{"formula": "LiAsTe2", "sg": "Cc, #9", "xc": "DFT-HSE06", "calculated least direct gap [eV]": 0.99}
{"formula": "BaHAt", "sg": "R-3m, #166", "xc": "G0W0 with spin-orbit coupling", "calculated band gap [eV]": 3.5}
{"formula": "ZnHfF6", "sg": "Fm-3m, #225", "xc": "DFT-HSE06", "calculated least direct gap [eV]": 9.19}
{"formula": "MgNiCo2O4", "sg": "C2/m, #12", "xc": "r²SCAN+U", "volume [Å³/atom]": 9}
{"formula": "HfIr", "sg": "P213, #198", "xc": "DFT-r2SCAN", "formation energy [eV/atom]": -0.9, "experimental value": "HfIr (phase not stated): formation enthalpy -196.1 kJ/mol (crystal structure not reported)"}
{"formula": "monoclinic potassium hexabromostannate(IV)", "xc": "r²SCAN+rVV10", "density [g/cm³]": 3.90, "energy above competing phases [meV/atom]": -69, "cohesive energy [eV/atom]": 2.94, "experimental value": "K2SnBr6 (phase not stated): density 3.783 g/cm³"}
{"formula": "CaBeO2", "sg": "Pna21", "xc": "DFT-r2SCAN", "magnetic moment [μB/atom]": 0.0}
{"formula": "Ag2BaGeTe4", "sg": "I222, #23", "xc": "r²SCAN+rVV10", "volume [Å³/atom]": 32}